With r2SCAN molecular dynamics, we obtain for the recoil ejection of Ti from the surface of initially bare TiN(100), then modified (N replaced by O: 8.4 per nm²) (kick along the outward normal to the Ti atom, which has 2 Ti-N and 3 Ti-O bonds to the surface and lies 0.36 Å below the highest atom, 0.71 nm² cell at 0 K) (remark: not checked against measurements; the free atom's calculated spin isn't the real one's) an estimated outward kinetic energy Ek retained by the titanium atom after ejection by a recoil of 6.922 eV of 0.36 eV and an estimated outward kinetic energy Ek retained by the titanium atom after ejection by a recoil of 10.01 eV of 3.26 eV.